At the r²SCAN+D3(BJ) level, Sr<sub>2</sub>AsPS<sub>6</sub> (R3) shows a bulk elastic modulus of 24 GPa.

At the PET-OMat-S (machine-learned potential) level, LiTlC (F-43m) shows a bulk elastic modulus of 71 GPa.

According to PBEsol, BaCaAuAs (F-43m) has a bulk elastic modulus of 48 GPa.

At the MACE-MPA-0 (machine-learned potential) level, Sc<sub>2</sub>TaZn<sub>6</sub> (P6/mmm) shows a bulk elastic modulus of 92 GPa.